Computed values

| Formula | System | Method | Remark | ⁷¹Ga quadrupole coupling C_Q (eQV_zz/h) [MHz] |
|---|---|---|---|---|
| low-density non-crystalline InGaZnO$_4$ (mass density 4.75 g/cm³) | Ga atom (bonded to 4 O at 1.82 to 1.88 Å), quenched, defect-free, sample ID 1 | HSE06 on r²SCAN geometries | such values missed their lab check; a learned potential made the glass | -13.9 |